Simulation summary

Crystal	Space group	Method	Remark	Formation energy [eV per atom]
monoclinic La3Tl3S3TeSe2	Cm	hybrid DFT (HSE06)	-	-1.60
tetragonal ScAgAu	I4mm	AM05	-	-0.60
trigonal ReFeCo	P3m1	PET-OMat-S (machine-learned potential)	-	0.18
monoclinic Cd2BeZnS3Se	Pm	DFT (PBEsol)	-	-0.70
tetragonal Zn2Y6Ga3Si	I4mm	r2SCAN+SOC	-	-0.57
tetragonal CsRbGeBr3Cl	I4mm	DFT (PBEsol)	-	-1.45
KPtF6	R-3	OFR2	doubtful: it includes the strain energy of another functional's geometry	-1.73
Sc2AgZn	Cmcm	DFT (LDA)	-	-0.35